Formula; System; Method; Remark; Result
wurtzite AlN co-doped with Mg (16.7% of cation sites) and Ti (16.7% of cation sites); (0001) film, equibiaxial strain -1%, one SQS realization (Al₃₂Mg₈Ti₈N₄₈), single polarization domain; r2SCAN+rVV10; this method missed its lab check; effective thin-film piezoelectric coefficient d33,f (substrate-clamped, along the surface normal) 5.54 pm/V
Pca2₁ HfO₂ with 6.25% Mg on cation sites, compensated by vacancies on 3.12% of O sites; (001)-oriented film, ε = 0% (biaxial), one Hf₃₀Mg₂O₆₂ special quasirandom structure, monodomain, x1 along the long cell axis, x3 along P referenced to fluorite; r2SCAN+rVV10; not checked against measurements; effective thin-film piezoelectric coefficient d33,f (substrate-clamped, along the surface normal) -2.04 pm/V
Pca2₁ ZrO₂ with 6.25% La on cation sites, compensated by vacancies on 1.56% of O sites; (111)-oriented film, ε = -2% (biaxial), one Zr₃₀La₂O₆₃ special quasirandom structure, monodomain, x1 along the long cell axis, x3 along P referenced to fluorite; DFT-LDA; not checked against measurements; effective thin-film piezoelectric coefficient d33,f (substrate-clamped, along the surface normal) -6.96 pm/V
Pca2₁ HfO₂ with 6.25% Gd on cation sites, compensated by vacancies on 1.56% of O sites; (001)-oriented film, ε = -2% (biaxial), one Hf₃₀Gd₂O₆₃ special quasirandom structure, monodomain, x1 along the long cell axis, x3 along P referenced to fluorite; DFT-LDA; not checked against measurements; effective thin-film piezoelectric coefficient d33,f (substrate-clamped, along the surface normal) -2.53 pm/V
wurtzite-structure GaN with 33.3% of its cation sites occupied by La; (0001) film, equibiaxial strain -3%, one SQS realization (Ga₃₂La₁₆N₄₈), single polarization domain; DFT-LDA; "the same calculation in r2SCAN+rVV10 missed its lab check; functionals disagree widely"; effective thin-film piezoelectric coefficient d33,f (substrate-clamped, along the surface normal) -0.07 pm/V
wurtzite-structure GaN with 33.3% of its cation sites occupied by Sc; (0001) film, equibiaxial strain -2%, one SQS realization (Ga₃₂Sc₁₆N₄₈), single polarization domain; r2SCAN meta-GGA; the same calculation in r2SCAN+rVV10 missed its lab check; effective thin-film piezoelectric coefficient d33,f (substrate-clamped, along the surface normal) 3.55 pm/V
Pca2₁ HfO₂ with 6.25% Sn on the cation sites; (001)-oriented film, ε = +2% (biaxial), one Hf₃₀Sn₂O₆₄ special quasirandom structure, monodomain, x1 along the long cell axis, x3 along P referenced to fluorite; DFT-LDA; not checked against measurements; effective thin-film piezoelectric coefficient d33,f (substrate-clamped, along the surface normal) -6.54 pm/V
Pca2₁ HfO₂ with 6.25% Y on cation sites, compensated by vacancies on 1.56% of O sites; (001)-oriented film, ε = +1% (biaxial), one Hf₃₀Y₂O₆₃ special quasirandom structure, monodomain, x1 along the long cell axis, x3 along P referenced to fluorite; r2SCAN+rVV10; not checked against measurements; effective thin-film piezoelectric coefficient d33,f (substrate-clamped, along the surface normal) -4.32 pm/V
wurtzite-structure GaN with 16.7% of its cation sites occupied by Sc; (0001) film, equibiaxial strain 0%, one SQS realization (Ga₄₀Sc₈N₄₈), single polarization domain; DFT-LDA; the same calculation in r2SCAN+rVV10 missed its lab check; effective thin-film piezoelectric coefficient d33,f (substrate-clamped, along the surface normal) 3.98 pm/V
wurtzite-structure GaN with 8.33% of its cation sites occupied by Y; (0001) film, equibiaxial strain 0%, one SQS realization (Ga₄₄Y₄N₄₈), single polarization domain; DFT-LDA; the same calculation in r2SCAN+rVV10 missed its lab check; effective thin-film piezoelectric coefficient d33,f (substrate-clamped, along the surface normal) 3.52 pm/V
wurtzite AlN with Zn on 8.33% of the cation sites and Zr on 8.33% of the cation sites; (0001) film at +2% biaxial strain, one quasi-random Al40Zn4Zr4N48 cell, single domain; DFT (PBEsol); the same calculation in r2SCAN+rVV10 missed its lab check; effective thin-film piezoelectric coefficient d33,f (substrate-clamped, along the surface normal) 9.83 pm/V
polar Pca2₁ orthorhombic Hf₀.₅Zr₀.₅O₂; (011)-oriented film, ε = +2% (biaxial), one Hf₁₆Zr₁₆O₆₄ special quasirandom structure, monodomain, x1 along the long cell axis, x3 along P referenced to fluorite; DFT-LDA; not checked against measurements; effective thin-film piezoelectric coefficient d33,f (substrate-clamped, along the surface normal) -2.75 pm/V
polar orthorhombic (Pca21) ZrO2 with Ba on 3.12% of the cation sites and compensating vacancies on 1.56% of the O sites; (111) film at 0% biaxial strain, one quasi-random Zr31BaO63 cell, single domain, axis 1 the long one and 3 along the polarization as counted from fluorite; DFT (PBEsol); not checked against measurements; effective thin-film piezoelectric coefficient d33,f (substrate-clamped, along the surface normal) -2.79 pm/V
Pca2₁ Hf₀.₅Zr₀.₅O₂ with 3.12% Ba on cation sites, compensated by vacancies on 1.56% of O sites; (111)-oriented film, ε = 0% (biaxial), one Zr₁₆Hf₁₅BaO₆₃ special quasirandom structure, monodomain, x1 along the long cell axis, x3 along P referenced to fluorite; r2SCAN meta-GGA; not checked against measurements; effective thin-film piezoelectric coefficient d33,f (substrate-clamped, along the surface normal) -2.97 pm/V
wurtzite AlN co-doped with Mg (8.33% of cation sites) and Si (8.33% of cation sites); (0001) film, equibiaxial strain 0%, one SQS realization (Al₄₀Mg₄Si₄N₄₈), single polarization domain; r2SCAN+rVV10; this method missed its lab check; effective thin-film piezoelectric coefficient d33,f (substrate-clamped, along the surface normal) 4.11 pm/V
polar orthorhombic (Pca21) ZrO2; (011) film at -3% biaxial strain, single domain, axis 1 the long one and 3 along the polarization as counted from fluorite; DFT (PBEsol); not checked against measurements; effective thin-film piezoelectric coefficient d33,f (substrate-clamped, along the surface normal) -1.18 pm/V
Pca2₁ ZrO₂ with 6.25% Ti on the cation sites; (111)-oriented film, ε = -2% (biaxial), one Zr₃₀Ti₂O₆₄ special quasirandom structure, monodomain, x1 along the long cell axis, x3 along P referenced to fluorite; r2SCAN+rVV10; not checked against measurements; effective thin-film piezoelectric coefficient d33,f (substrate-clamped, along the surface normal) -3.06 pm/V
wurtzite GaN co-doped with Ca (16.7% of cation sites) and Hf (16.7% of cation sites); (0001) film, equibiaxial strain +2%, one SQS realization (Ga₃₂Ca₈Hf₈N₄₈), single polarization domain; DFT (PBEsol); the same calculation in r2SCAN+rVV10 missed its lab check; effective thin-film piezoelectric coefficient d33,f (substrate-clamped, along the surface normal) 10.81 pm/V
polar Pca2₁ orthorhombic HfO₂; (101) film, +2% biaxial strain, single domain, axis 1 = long axis, axis 3 ∥ P (fluorite reference); r2SCAN+rVV10; not checked against measurements; effective thin-film piezoelectric coefficient d33,f (substrate-clamped, along the surface normal) -2.49 pm/V
Pca2₁ Hf₀.₅Zr₀.₅O₂ with 6.25% La on cation sites, compensated by vacancies on 1.56% of O sites; (001)-oriented film, ε = +3% (biaxial), one Hf₁₅Zr₁₅La₂O₆₃ special quasirandom structure, monodomain, x1 along the long cell axis, x3 along P referenced to fluorite; DFT-LDA; not checked against measurements; effective thin-film piezoelectric coefficient d33,f (substrate-clamped, along the surface normal) -7.97 pm/V
Pca2₁ HfO₂ with 6.25% Sr on cation sites, compensated by vacancies on 3.12% of O sites; (001)-oriented film, ε = 0% (biaxial), one Hf₃₀Sr₂O₆₂ special quasirandom structure, monodomain, x1 along the long cell axis, x3 along P referenced to fluorite; DFT (PBEsol); not checked against measurements; effective thin-film piezoelectric coefficient d33,f (substrate-clamped, along the surface normal) -3.75 pm/V
wurtzite Al₀.₆₇Sc₀.₃₃N co-doped with Ca (8.33% of cation sites) and Hf (8.33% of cation sites); cell and ions relaxed to zero stress, one Al₂₄Sc₁₆Hf₄Ca₄N₄₈ SQS cell, single ferroelectric domain; r2SCAN meta-GGA; "the same calculation in r2SCAN+rVV10 missed its lab check; functionals disagree widely"; effective piezoelectric coefficient d33,f of a clamped film along c 19.54 pm/V
polar orthorhombic (Pca21) ZrO2 with Ca on 3.12% of the cation sites and compensating vacancies on 1.56% of the O sites; (001) film at -3% biaxial strain, one quasi-random Zr31CaO63 cell, single domain, axis 1 the long one and 3 along the polarization as counted from fluorite; DFT-LDA; "not checked against measurements; functionals disagree widely"; effective thin-film piezoelectric coefficient d33,f (substrate-clamped, along the surface normal) -1.84 pm/V
Pca2₁ HfO₂ with 18.8% Ti on the cation sites; σ = 0, Hf₂₆Ti₆O₆₄ SQS (one configuration), monodomain, direction 1 = longest axis, direction 3 = +P defined from the fluorite structure; HSE06 hybrid DFT; "not checked against measurements; functionals disagree widely"; effective piezoelectric coefficient d33,f of a clamped film along c -8.53 pm/V